Crystal	Space group	System	Functional	Remark	Result
cubic AlP	-	Ni at an interstitial site, neutral, 1e20 defects/cm³	HSE06 (partly with r²SCAN force constants) + T-matrix and Boltzmann transport	the same calculation in r2SCAN missed its lab check; rough, as an atom is too loosely held to be harmonic	average phonon-defect scattering rate at 1 THz due to force-constant changes only 0.032 ns⁻¹; average phonon-defect scattering rate at 1.5 THz due to force-constant changes only 0.23 ns⁻¹; average phonon-defect scattering rate at 2 THz due to force-constant changes only 1.3 ns⁻¹; average phonon-defect scattering rate at 3 THz due to force-constant changes only 110 ns⁻¹; average phonon-defect scattering rate at 4 THz due to force-constant changes only 110 ns⁻¹; average phonon-defect scattering rate at 6 THz due to force-constant changes only 54 ns⁻¹
cubic GaSb	-	Ta-for-Ga substitution, neutral, 2 unpaired electrons, 1e20 defects/cm³	r²SCAN + T-matrix and Boltzmann transport	this method missed its lab check; leaves out scattering by the defect's spin or reorientation	average phonon-defect scattering rate at 0.5 THz due to force-constant changes only 0.096 ns⁻¹; average phonon-defect scattering rate at 1 THz due to force-constant changes only 2.5 ns⁻¹; average phonon-defect scattering rate at 1.5 THz due to force-constant changes only 35 ns⁻¹; average phonon-defect scattering rate at 2 THz due to force-constant changes only 26 ns⁻¹; average phonon-defect scattering rate at 3 THz due to force-constant changes only 2.9 ns⁻¹
B4 ZnO	-	Pt-for-Zn substitution, neutral, 2 unpaired electrons, Pt relaxed off the site, 1e20 defects/cm³	HSE06 (partly with r²SCAN force constants) + T-matrix and Boltzmann transport	the same calculation in r2SCAN missed its lab check; leaves out scattering by the defect's spin or reorientation; the longest shear waves are probably too slow	average phonon-defect scattering rate at 0.5 THz due to force-constant changes only 0.21 ns⁻¹; average phonon-defect scattering rate at 1 THz due to force-constant changes only 5.2 ns⁻¹
monoclinic HfO2	-	Mg-for-Hf substitution, charge +1, 1 unpaired electron, no free-carrier scattering, 1e20 defects/cm³	r²SCAN + T-matrix and Boltzmann transport	this method missed its lab check on dopants that give free carriers; the defect's scattering is probably a little low; leaves out scattering by the defect's spin or reorientation; the host's anharmonic force constants fit less well than usual; rough, as a distortion around the defect is nearly unstable	average phonon-defect scattering rate at 1.5 THz due to force-constant changes only 61 ns⁻¹; average phonon-defect scattering rate at 2 THz due to force-constant changes only 160 ns⁻¹; average phonon-defect scattering rate at 3 THz due to force-constant changes only 96 ns⁻¹; average phonon-defect scattering rate at 4 THz due to force-constant changes only 100 ns⁻¹; average phonon-defect scattering rate at 6 THz due to force-constant changes only 130 ns⁻¹; average phonon-defect scattering rate at 8 THz due to force-constant changes only 140 ns⁻¹
ZnInGaO4	R3m	Pb-for-In substitution, ordered model, charge +1, no free-carrier scattering, 1e20 defects/cm³	HSE06 (partly with r²SCAN force constants) + T-matrix and Boltzmann transport	the same calculation in r2SCAN missed its lab check on dopants that give free carriers; the defect's scattering is probably a little low; the real, disordered material conducts heat much less well	average phonon-defect scattering rate at 0.5 THz due to force-constant changes only 0.0038 ns⁻¹; average phonon-defect scattering rate at 1 THz due to force-constant changes only 0.051 ns⁻¹; average phonon-defect scattering rate at 1.5 THz due to force-constant changes only 0.24 ns⁻¹; average phonon-defect scattering rate at 2 THz due to force-constant changes only 0.59 ns⁻¹; average phonon-defect scattering rate at 3 THz due to force-constant changes only 28 ns⁻¹; average phonon-defect scattering rate at 4 THz due to force-constant changes only 16 ns⁻¹
monoclinic Ga2O3	-	W-for-Ga substitution, octahedral Ga site, charge +2, 1 unpaired electron, no free-carrier scattering, 1e20 defects/cm³	HSE06 (partly with r²SCAN force constants) + T-matrix and Boltzmann transport	the same calculation in r2SCAN missed its lab check on dopants that give free carriers; the defect's scattering is probably a little low; leaves out scattering by the defect's spin or reorientation	average phonon-defect scattering rate at 1.5 THz due to force-constant changes only 1.7 ns⁻¹; average phonon-defect scattering rate at 2 THz due to force-constant changes only 13 ns⁻¹; average phonon-defect scattering rate at 3 THz due to force-constant changes only 85 ns⁻¹; average phonon-defect scattering rate at 4 THz due to force-constant changes only 71 ns⁻¹; average phonon-defect scattering rate at 6 THz due to force-constant changes only 67 ns⁻¹
MgO	Fm-3m	Pd-for-Mg substitution, neutral, 2 unpaired electrons, 1e20 defects/cm³	r²SCAN + T-matrix and Boltzmann transport	this method missed its lab check; leaves out scattering by the defect's spin or reorientation	average phonon-defect scattering rate at 2 THz due to force-constant changes only 0.15 ns⁻¹; average phonon-defect scattering rate at 3 THz due to force-constant changes only 0.71 ns⁻¹; average phonon-defect scattering rate at 4 THz due to force-constant changes only 2.2 ns⁻¹; average phonon-defect scattering rate at 6 THz due to force-constant changes only 9.9 ns⁻¹; average phonon-defect scattering rate at 8 THz due to force-constant changes only 32 ns⁻¹; average phonon-defect scattering rate at 12 THz due to force-constant changes only 110 ns⁻¹
4H-SiC	-	Li-for-C substitution, 4H polytype, quasi-cubic (k) C site, charge +1, Li relaxed off the site, like an interstitial beside a vacancy, no free-carrier scattering, 1e20 defects/cm³	HSE06 (partly with r²SCAN force constants) + T-matrix and Boltzmann transport	the same calculation in r2SCAN missed its lab check on dopants that give free carriers; the defect's scattering is probably a little low; from a small supercell, whose images affect the defect strongly	average phonon-defect scattering rate at 2 THz due to force-constant changes only 1.3 ns⁻¹; average phonon-defect scattering rate at 3 THz due to force-constant changes only 9.6 ns⁻¹; average phonon-defect scattering rate at 4 THz due to force-constant changes only 59 ns⁻¹; average phonon-defect scattering rate at 6 THz due to force-constant changes only 260 ns⁻¹; average phonon-defect scattering rate at 8 THz due to force-constant changes only 160 ns⁻¹; average phonon-defect scattering rate at 12 THz due to force-constant changes only 170 ns⁻¹